Sb2Te3 (C2/m, No. 12) | r2SCAN+rVV10 | electron effective mass at 2° from the a axis 0.11 m_e | effective electron mass in the b direction 0.17 m_e | electron effective mass along a direction 2° from the reciprocal axis c* 0.38 m_e
Zn2InAsO6 (C2/c, No. 15) | DFT (r2SCAN) | me* along [101] 0.26 m_e | electron effective mass perpendicular to that direction 0.24 m_e
Li4RuTcO6 (lithium ruthenium technetium oxide) (C2, No. 5) | DFT (r2SCAN) | electron effective mass at 13° from the a axis 11 m_e | effective electron mass in the b direction 21 m_e | electron effective mass along a direction 13° from the reciprocal axis c* 29 m_e
Bi2CmO4Br (P4/mmm, No. 123) | DFT (r2SCAN) | me* in the ab plane 0.22 m_e | effective mass of electrons along the crystallographic c axis 0.54 m_e
C5H6N4O3 (P21/c) | r2SCAN+rVV10 | electron effective mass at 2° from the a axis 1.9 m_e | effective electron mass in the b direction 10 m_e | electron effective mass along a direction 2° from the reciprocal axis c* 34 m_e
Na2UTe2O10 (C2/m, No. 12) | DFT (r2SCAN) | effective electron mass in the b direction 6.8 m_e
HfZr2N4 (hafnium zirconium nitride) (Cmcm, No. 63) | DFT (r2SCAN) | electron effective mass along [100] 0.34 m_e | effective electron mass in the b direction 0.44 m_e | effective mass of electrons along the crystallographic c axis 0.57 m_e
C32H34B2N4O4 (P-1, No. 2) | r2SCAN+rVV10 | me* along [110] 0.82 m_e
C4H6Mn2O6 (P21/c) | r2SCAN+U+rVV10 | electron effective mass along [100] 1.1 m_e | me* (⊥ ab) 2.0 m_e | effective electron mass in the b direction 3.0 m_e
Cs4NaHf3H2F19 (P21/m) | DFT (r2SCAN) | effective electron mass in the b direction 4.6 m_e | electron effective mass at 4° from the a axis 4.7 m_e | electron effective mass along a direction 4° from the reciprocal axis c* 6.1 m_e
CaCl2-type CaBr2 | r2SCAN+rVV10 | effective mass of electrons along the crystallographic c axis 0.51 m_e | effective electron mass in the b direction 1.2 m_e | electron effective mass along [100] 1.2 m_e
C14H6F8Si (C2/c, No. 15) | r2SCAN+rVV10 | electron effective mass in a direction tilted 23 degrees from the c axis 1.6 m_e | electron effective mass along a direction 4° from [101] 2.7 m_e | effective electron mass in the b direction 44 m_e
C8H24F6N7NiP (P-1, No. 2) | r2SCAN+rVV10 | electron effective mass along [100] 5.8 m_e
Rb3Tb2DyTe6 (rubidium terbium dysprosium telluride) (C2/m, No. 12) | r2SCAN+rVV10 | electron effective mass along [100] 0.41 m_e | effective electron mass in the b direction 0.41 m_e | me* (⊥ ab) 0.71 m_e
LiLa(CN2)2 (P21/m) | DFT (r2SCAN) | effective electron mass in the b direction 1.7 m_e | electron effective mass along a direction 4° from [101] 3.7 m_e | electron effective mass at 24° from the a axis 16 m_e
C16H12Cu2HgI4N2S (C2/c) | r2SCAN+rVV10 | electron effective mass along a direction 12° from the reciprocal axis c* 0.49 m_e | effective electron mass in the b direction 0.63 m_e | electron effective mass at 12° from the a axis 1.1 m_e
α-Na2Si2O5 | DFT (r2SCAN) | electron effective mass along [100] 0.51 m_e | effective mass of electrons along the crystallographic c axis 0.51 m_e | effective electron mass in the b direction 0.52 m_e
FeNbO4 (iron niobium oxide) (I-4m2, No. 119) | r2SCAN+U | me* in the ab plane 0.39 m_e
RbBeP (Pnma) | r2SCAN+rVV10 | effective electron mass in the b direction 0.61 m_e | electron effective mass along [100] 2.0 m_e | effective mass of electrons along the crystallographic c axis 4.6 m_e
Sr2InRhO6 (P21/c) | DFT (r2SCAN) | electron effective mass in a direction tilted 12 degrees from the c axis 3.6 m_e | effective electron mass in the b direction 4.1 m_e | effective mass of conduction electrons along a direction inclined 12° to the reciprocal lattice vector a* 6.6 m_e
Ba5IrBr5 (barium iridium bromide) (C2/m, No. 12) | r2SCAN+rVV10 | electron effective mass along a direction 11° from the reciprocal axis c* 1.8 m_e | electron effective mass at 11° from the a axis 4.0 m_e | effective electron mass in the b direction 4.6 m_e
In2USnO8 (Cmmm) | DFT (r2SCAN) | effective electron mass in the b direction 19 m_e | electron effective mass along [100] 38 m_e
C14H12BrN5O2 (P-1, No. 2) | r2SCAN+rVV10 | me* along [10−1] 2.6 m_e | electron effective mass at 5° from the b axis 34 m_e
yavapaiite (KFe(SO4)2) | r2SCAN+U | electron effective mass along [100] 17 m_e | effective electron mass in the b direction 42 m_e
La2Mn2O3Se2 (I4/mmm, No. 139) | DFT (r2SCAN) | me* in the ab plane 0.84 m_e | effective mass of electrons along the crystallographic c axis 4.1 m_e
Ca2InRhO6 (calcium indium rhodium oxide) (P2_1/c, No. 14) | DFT (r2SCAN) | electron effective mass in a direction tilted 6 degrees from the c axis 3.9 m_e | effective electron mass in the b direction 4.8 m_e | effective mass of conduction electrons along a direction inclined 6° to the reciprocal lattice vector a* 7.4 m_e
MgNi2O4 (magnesium nickel oxide) (Cm, No. 8) | r2SCAN+U | effective mass of conduction electrons along a direction inclined 17° to the reciprocal lattice vector a* 0.74 m_e | electron effective mass in a direction tilted 17 degrees from the c axis 0.92 m_e | effective electron mass in the b direction 0.99 m_e
Cs2AgBr2F2 (Cmce, No. 64) | r2SCAN+rVV10 | effective mass of electrons along the crystallographic c axis 4.9 m_e | effective electron mass in the b direction 4.9 m_e | electron effective mass along [100] 50 m_e
CaAl2SiO6 (Cc, No. 9) | DFT (r2SCAN) | electron effective mass at 13° from the a axis 0.43 m_e | effective electron mass in the b direction 0.47 m_e | electron effective mass along a direction 13° from the reciprocal axis c* 0.48 m_e
NaFe(AsO4)F (C2/c) | r2SCAN+U | effective electron mass in the b direction 9.6 m_e | me* along [101] 13 m_e
C13H9BrO (P-1, No. 2) | r2SCAN+rVV10 | electron effective mass along a direction 19° from the reciprocal axis c* 12 m_e | electron effective mass along a direction 26° from [110] 28 m_e
C13H14Co (Pc, No. 7) | r2SCAN+rVV10 | effective electron mass in the b direction 2.1 m_e | electron effective mass along a direction 17° from [101] 14 m_e